Stillinger-Weber (force field) predicts that Cd5HgS3Se3 [Cm] (+2% biaxial strain in the (001) plane) has a strain energy of 6.977 meV atom⁻¹ and a mean in-plane stress σ_∥ (positive = tensile) of 2.070 GPa.

PBE predicts that Ba2LaTaO6 [#148] (-2.25% [0001] uniaxial strain) has a strain energy of 3.581 meV atom⁻¹ and a uniaxial tensile stress (negative in compression) of -3.005 GPa.

PBE predicts that InN (+2.25% [11-20]/[0001] shear strain) has a strain energy of 1.164 meV atom⁻¹ and a shear stress σ_s of 1.041 GPa.

CHGNet 0.3.0 (machine-learned potential) predicts that Al2NP [#160] (+1.5% isotropic strain within the (0001) plane) (remark: doubtful: it relaxed to a cell whose proportions differ from the given one's by over 8%) has a strain energy of 3.165 meV atom⁻¹ and a mean in-plane stress σ_∥ (positive = tensile) of 1.985 GPa.

PBEsol predicts that ScInGa2O6 [#146] (+4.5% [1-100]/[11-20] shear strain) has a strain energy of 5.455 meV atom⁻¹ and a shear stress σ_s of 3.577 GPa.

MACE-MPA-0 (machine-learned potential) predicts that TaNb2MoCo8 [R3m] (-2% biaxial strain in the (0001) plane) has a strain energy of 11.70 meV atom⁻¹ and a mean in-plane stress σ_∥ (positive = tensile) of -7.614 GPa.

PBE+D3(BJ) gives ordered W0.5Mo0.5Se1.5Te0.5 [#156] (-1.5% [1-100] uniaxial strain) a strain energy of 2.659 meV atom⁻¹ and a uniaxial tensile stress (negative in compression) of -2.683 GPa.

SevenNet-l3i5+D3(BJ) (machine-learned potential) gives Mo4SSe7 [P3m1] (-1.6% biaxial strain in the (0001) plane) a strain energy of 6.802 meV atom⁻¹ and a mean in-plane stress σ_∥ (positive = tensile) of -3.563 GPa.

PBE gives CoPtCu6 [#187] (under biaxial strain of +1.5% in the (0001) plane, other dimensions fixed) (remark: doubtful) a strain energy of 5.654 meV atom⁻¹.

LAK predicts that CsBiF4 [#166] (+2.25% [0001]/[1-100] shear strain) has a strain energy of 0.659 meV atom⁻¹ and a shear stress σ_s of 0.466 GPa.

SevenNet-0 (machine-learned potential) predicts that Mg2STe [P3m1] (+1% biaxial strain in the (0001) plane) has a strain energy of 1.254 meV atom⁻¹ and a mean in-plane stress σ_∥ (positive = tensile) of 0.686 GPa.

vdW-DF-cx gives PbTiSb2 [#160] (-3.6% [0001] uniaxial strain) a strain energy of 1.289 meV atom⁻¹ and a uniaxial tensile stress (negative in compression) of -0.290 GPa.

rigid-ion Morse (force field) gives LiNbO3-type MgSiO3 (+1.2% isotropic strain within the (0001) plane) a strain energy of 4.188 meV atom⁻¹ and a mean in-plane stress σ_∥ (positive = tensile) of 6.176 GPa.

r²SCAN predicts that Sn2SiGe3 [#156] (-0.75% isotropic strain within the (0001) plane) has a strain energy of 1.633 meV atom⁻¹ and a mean in-plane stress σ_∥ (positive = tensile) of -1.215 GPa.

PBE predicts that HfZrNb2O8 [P2/m] (+1.6% uniaxial strain along [001]) has a strain energy of 1.073 meV atom⁻¹ and a uniaxial tensile stress (negative in compression) of 2.558 GPa.

PBE+D3(BJ) gives GaAl2PAs2 [#119] (+2% isotropic strain within the (001) plane) a strain energy of 6.048 meV atom⁻¹ and a mean in-plane stress σ_∥ (positive = tensile) of 2.170 GPa.